compound; case; method; remark; result
low quartz (silicon dioxide); Pt_i defect, charge 0, atom: Si with 4 O at 1.64 to 1.80 Å and 1 Pt at 2.31 Å, 2.3 Å from the defect; r²SCAN; -; "Bader charge of Si (ground state) 3.14 e; change in the Bader charge of Si (from the perfect crystal) -0.09 e"
Si(100)-p(2×2) (clean, buckled dimers); "surface Si atom (bonded to 3 Si, and to In of the adsorbate; 0.4 Å below the adsorbate-free surface's top heavy atom; one of 2 alike) beside reacted InCl3 (split into In (on Si) and 3 × Cl (on Si)), coverage 0.85 per nm²"; r2SCAN on r2SCAN+rVV10 geometries; other products may be lower; "Bader charge of Si (ground state) -0.19 e; Bader charge of Si (with the core hole, counting its charge) -1.22 e"